Co<sub>3</sub>Mo (space group I4/mmm, No. 139), on the lattice of MoPt3
functional: DFT (LDA)
DOS near E<sub>F</sub> (about ±0.2 eV): 1.574 states/eV per atom
average Fermi velocity: 2.043 10⁵ m/s
spin polarisation near the Fermi level: -44.64 %
largest local magnetic moment (spin contribution): 1.204 Bohr magnetons

Re<sub>3</sub>TaS<sub>5</sub>Te<sub>3</sub> (space group P3m1, No. 156)
functional: rev-vdW-DF2
DOS near E<sub>F</sub> (about ±0.4 eV): 0.677 states/eV per atom